Computed values

Calculations on the reaction [C6H6N]* + MoCl5 → Cl* + [C6H6N]MoCl4 at a full inhibitor layer of aniline (bound by aniline → C6H6N* + ½ H2; 4.5 per nm²) on clean TiN(100) (1.78 nm² supercell) with optB88-vdW//r²SCAN+rVV10 (remark: not checked against measurements; other bonds change too) yield an E(separated products) − E(separated reactants) of -0.24 eV.

Calculations on the reaction Cl* + H* → HCl(g) (recombinative desorption) at the two atoms of one dimer (Si-Cl and Si-H) on otherwise clean silicon (001) surface with 2×1 periodicity and a single gallium atom immediately below the reaction site (2.36 nm² surface cell) with RPBE//r²SCAN+rVV10 (remark: not checked against measurements) yield a ΔE_rxn (separated products) of 2.27 eV.

Calculations on the reaction [C4H9O3P]H* + MoO2Cl2 → [C4H9O3P]MoO2Cl* + HCl at a full inhibitor layer of butylphosphonic acid (bound by BuPO3H2 + OH* → PC4H10O3* + H2O; 3.4 per nm²) on amorphous MoO3 slab with a surface OH density of 4.1 per nm², modeling the native oxide on molybdenum (1.46 nm² supercell) with rev-vdW-DF2//r²SCAN+rVV10 (remark: not checked against measurements; a chelated product may be lower; one patch of a glass that a learned potential made) yield an energy change of reaction from isolated reactants to adsorbed products of -0.30 eV and an E(separated products) − E(separated reactants) of -0.06 eV.

Calculations on dissociation of adsorbed CH2N into CH2* and N* on Al-terminated Al3Ti(110) with optB88-vdW//rev-vdW-DF2 (remark: not checked against measurements) yield a ΔE_rxn (species adsorbed separately) of -0.37 eV.

Calculations on CH3CH2CH* -> CH3CH2C* + H* on γ-TiAl(110) with Al termination with r²SCAN+rVV10//rev-vdW-DF2 (remark: not checked against measurements; the slab's lower magnetic state isn't used) yield a ΔE_rxn (species adsorbed separately) of -0.43 eV.

Calculations on the reaction [CH3O3S]* + MoO2Cl2 → Cl* + [CH3O3S]MoO2Cl* at a full inhibitor layer of methanesulfonic acid (bound by MeSO3H → CH3SO3* + ½ H2; 5.9 per nm²) on bare Mo(110) slab (1.54 nm² supercell) with rev-vdW-DF2//r²SCAN+rVV10 (remark: not checked against measurements; a product has no bond to the surface, and might desorb) yield an energy change of reaction from isolated reactants to adsorbed products of -0.36 eV.

With optB88-vdW//r²SCAN+rVV10, we obtain for the reaction RuO4 → RuO4 (which only trades O with the surface, and is left with no bond to it) on amorphous WO3 with 4.1 × 10¹⁴ OH/cm² (model of W native oxide) (1.46 nm² supercell) (remark: not checked against measurements; a product has no bond to the surface, and might desorb; one patch of a glass that a learned potential made) an energy change of reaction from isolated reactants to adsorbed products of -0.57 eV.

Calculations on the reaction P2* → 2 P* on Ru(10-15) with r²SCAN+rVV10//rev-vdW-DF2 (remark: not checked against measurements) yield a ΔE_rxn (species adsorbed separately) of -1.91 eV.

With rev-vdW-DF2//r²SCAN+rVV10, we obtain for the reaction CH3* → CH2* + H* (decomposition of an adsorbed fragment; the group's H moves to a surface Si atom that is two bonds from its site, and its C atom bonds to a surface Si atom that is bonded to its site) at the two atoms of one dimer (Si-CH3 and Si-H) on otherwise clean Si(001)-2×1 (2.36 nm² cell) (remark: not checked against measurements; a bare dimer is flat rather than buckled in some state; a state with two lone dangling bonds may have a lower, spin-polarized form) a reaction energy (ΔE_rxn) of 0.56 eV.

With r²SCAN+rVV10//rev-vdW-DF2, we obtain for the reaction AlH(Me-amd)* → Al(Me-amd)* + H* on Al/Rh-terminated RhAl(110) (Me-amd: N,N'-dimethylacetamidinate) (remark: this method puts whole depositions too far uphill) a ΔE_rxn (species adsorbed separately) of 0.00 eV.

With optB88-vdW//rev-vdW-DF2, we obtain for the transfer of one Cl atom from adsorbed Al(Me-amd)Cl2 to the Al/Ir-terminated IrAl(110) surface to give adsorbed Al(Me-amd)Cl (Me-amd: N,N'-dimethylacetamidinate) (remark: this method puts whole depositions too far uphill) a ΔE_rxn (species adsorbed separately) of 0.19 eV.

With r²SCAN+rVV10//rev-vdW-DF2, we obtain for *CH3CH(CH2)CH3 → *CH3CH(CH)CH3 + *H on the Al/Co-terminated CoAl(110) facet (remark: not checked against measurements; the slab's lower magnetic state isn't used) a ΔE_rxn (species adsorbed separately) of -0.59 eV.